Computed values

Q: What does rev-vdW-DF2 give for CO(ads) on (Al,Rh)-terminated RhAl(110) with Al(CH3)(ads) already present at 5.9 nm⁻² (supercell area of 1.01 nm²) (remark: the layer rearranges into a higher form than its reference, and a lower one may exist)?
A: The shortest C–Rh bond length between adsorbate and surface is 1.86 Å and the intramolecular C–O bond length of the adsorbed species is 1.16 Å.

Task: estimate the PBEsol on HSE06 geometries result for W on Ge's site in diamond-cubic Ge (Fd-3m) (at the measured lattice, charge 0, spin 1, about Td symmetry, nucleus: Ge with 3 Ge at 2.45 Å and 1 W at 2.48 Å, 2.48 Å from the atom with the most spin, mean of 4 alike).
Answer: Voronoi spin population of the atom 0.028 electrons

Task: estimate the HISS result for the nitrogen-vacancy–fluorine complex near the interface of Al2O3-capped GaN(0001) (0.9 Å deep in GaN, interface 2, N-face (000-1) GaN/Al2O3) (remark: one site in one model; a metastable level in HSE06; the same calculation in HSE06 missed its lab check).
Answer: (+2/+1) charge transition level above the VBM of GaN 3.76 eV and (+1/0) charge transition level above the VBM of GaN 2.66 eV

Q: What does LAK on r2SCAN geometries give for an O atom (bonded to 4 In; 3.87 Å from the defect) at an O vacancy (charge 0; the missing O was bonded to 4 In; nearest metals In at 1.6 Å, In at 1.9 Å, In at 2.0 Å, In at 2.7 Å and In at 3.6 Å) in amorphous In-Ga-Zn oxide (In:Ga:Zn = 4:1:1) (remark: such values missed their lab check; a learned potential made the glass)?
A: The oxygen-17 quadrupolar coupling C_Q is -1.79 MHz.

Task: estimate the RPBE//rev-vdW-DF2 result for the reaction Ru(C2H5)Cp(CO)2* → Ru(CH3CH)Cp(CO)2* + H* on CO-precovered Ru(10-15) (8.9 nm⁻²) (supercell area of 1.69 nm²) (remark: the reactant is unbound in this method, so this means little; the top lies below the separated reactants or products).
Answer: energy barrier for the surface reaction from the adsorbed initial state -0.25 eV

Q: What does r2SCAN+rVV10 give for polar orthorhombic (Pca21) ZrO2 with Ga on 6.25% of the cation sites and compensating vacancies on 1.56% of the O sites ((111) film at +1% biaxial strain, one quasi-random Zr30Ga2O63 cell, uniform polarization reversal with oxygen crossing the cation planes, through Pbcm)?
A: The volume per cation at the transition state is 33.50 Å³ and the calculated bandgap (at the transition state) is 3.8 eV.

Q: What does TASK give for N replacing O near the interface of an amorphous Al2O3 layer on amorphous InGaZn4O7 (interface 1, depth 6.4 Å into a-InGaZn4O7, CN(Ga) = 1, CN(In) = 1, CN(Zn) = 2) (remark: one site in one model; a metastable level in HSE06; the glass itself may hold the carrier; includes a wider rearrangement of the stack; the same calculation in HSE06 missed its lab check)?
A: The E_t − E_v (+2/-1), a-InGaZn4O7 is 0.49 eV and the E_t − E_v (+1/0), a-InGaZn4O7 is 0.71 eV.

Task: estimate the optB88-vdW//rev-vdW-DF2 result for surface Ru(PF3)2 splitting into Ru(PF3) and PF3, all adsorbed, on Ru/Si-terminated CsCl-type RuSi(110) precovered with 14.4 Si per nm² (supercell area of 0.97 nm²) (remark: this method puts whole depositions too far uphill; the surface itself rearranges; the layer rearranges into a higher form than its reference, and a lower one may exist; an adsorbed state may be short-lived).
Answer: reaction energy for separately adsorbed reactants and products 0.63 eV

Q: What does rev-vdW-DF2 give for the reaction Cu(dmap)2* → Cu(dmap)* + dmap* on Al-terminated θ-CuAl2(001) precovered with 2.7 CH3CH(CH2)CH3 per nm² (1.83 nm² cell, dmap: 1-dimethylamino-2-propoxide) (remark: this method missed its lab check on clean surfaces' barriers; the surface itself rearranges; the layer rearranges into a higher form than its reference, and a lower one may exist; the search may have missed a lower arrangement of the layer)?
A: The energy barrier for the surface reaction from the adsorbed initial state is 0.05 eV.

Q: What does RPBE//r2SCAN+rVV10 give for the reaction HF(g) → F(surface) + 1/2 H2(g) on F-adsorbed Ag(100) (θ = 24.1 F/nm², initially adsorbate-free surface) (1.33 nm² supercell) (remark: r2SCAN+rVV10 missed its lab check; a rebuilt layer, which a real surface needn't reach)?
A: The average reaction energy from zero to this coverage is 0.76 eV.

Q: What does LAK on r2SCAN geometries give for an In atom (bonded to 6 O; 3.45 Å from the defect) at an O vacancy (charge 0; the missing O was bonded to 3 In; nearest metals In at 1.6 Å, In at 1.9 Å, In at 2.3 Å, In at 3.3 Å and In at 3.5 Å) in non-crystalline In-Ga oxide of metal composition In:Ga = 2:1 (remark: such values missed their lab check, which had only other elements; a learned potential made the glass)?
A: The ¹¹⁵In C_Q is 197 MHz.

Task: estimate the HSE06 result for silicon incorporated on the hafnium sublattice complexed with tin incorporated on the hafnium sublattice in m-hafnium oxide (charge +1, spin 1/2, about C1 symmetry, nucleus: O with 1 Si at 1.67 Å and 2 Hf at 2.21 to 2.76 Å, 2.14 Å from the atom with the most spin).
Answer: isotropic ¹⁷O HFCC -64.8 MHz, ¹⁷O dipolar hyperfine coupling T (A∥ = a_iso + 2T) -55.8 MHz, oxygen-17 quadrupole coupling constant (QCC) 5.73 MHz, electric field gradient asymmetry parameter 0.18, Voronoi spin population of the atom 0.332 electrons and s-orbital spin population in the atom's PAW sphere 0.010 electrons